DFT results

MgAgBi, (110) film, about 12 Å thick, with Cu for the outermost Ag / BEEF-vdW (remark: doubtful) / WF: 4.2 eV
Ag₄Zn₂SnSiO₈ in P1, No. 1 / SevenNet-0 (machine-learned potential) / enthalpy of formation: -1.2 eV/atom
In₂MnZnF₆ in Fm3̄m, No. 225 / DFT (PBEsol) / largest atomic spin magnetic moment: 4.326 Bohr magnetons
SbSeCl, isolated sheet / rVV10 (remark: doubtful) / E_vac − E_CBM: 4.7 eV
Sr2TiO3F2 in P4/nmm / DFT (r2SCAN) / average volume per atom: 14 Å³ per atom
Hf₂NiAl₃ in R3̄m, No. 166 / WC / mean density of states in a window of roughly ±0.4 eV centred on EF: 0.802 states/eV per atom
ScHfNi in Pnma, (001) surface, 7.6 Å film / r2SCAN+rVV10 / surface energy σ: 2.0 J m⁻²
Ba₃Au in R3̄m, No. 166, (112̄0) facet, 9.2 Å film / DFT (r2SCAN) / surface energy σ: 0.4 J m⁻²
K₈Na₃Tl₁₃ in R3̄m, No. 166, substitutional Ba on the K site (12-fold site), 1 in 8 / r2SCAN+SOC / substitution energy E_sub: -0.5 eV
Pd2Si in P4/nmm, Al substituting for Si, 1 in 8 / LAK / mean density of states in a window of roughly ±0.4 eV centred on EF: 0.148 states/eV per atom
Fe₂Pd₃Pt₃ in Fmmm, No. 69 / DFT (PBEsol) (remark: not the ground state) / energy of mixing ΔE_mix (reference states: FePd₃ and FePt₃, both in space group Pm3̄m): -11.40 meV atom⁻¹ / highest phonon frequency at q = 0 for the cell used in the calculation: 250.8 1/cm
Zn₈SSe₇ in P1, No. 1, substitutional Al on the Zn site (site 3 of 6), 1 in 24 / hybrid DFT (HSE06) / calculated largest gap near EF: 2.366 eV / calculated ε(lowest unoccupied) − ε(highest occupied): 0.000 eV